At the DFT-PBEsol level, SrPbZrTiO6 (I-4) (remark: doubtful: it includes the strain energy of another functional's geometry) shows a ΔH_mix relative to Sr2ZrTiO6 (I4/m) and Pb2ZrTiO6 (I4/m) of -1.191 meV atom⁻¹. At the PET-OMat-S (machine-learned potential) level, the Mo_W defect in TaWSe4 (P-6m2) (1 out of 4) (remark: doubtful: it includes the strain energy of another functional's geometry) shows a substitution energy of -0.39 eV. At the rev-vdW-DF2 level, a sheet of HfSSe (Cm) (2 layers) shows a calculated energy gap of 0.60 eV. At the DFT-PBEsol level, a (11-20)-oriented surface of YAlO3 (yttrium orthoaluminate) (R-3c) (slab thickness = 7.9 Å) shows a valence band maximum below the vacuum level of 6.50 eV.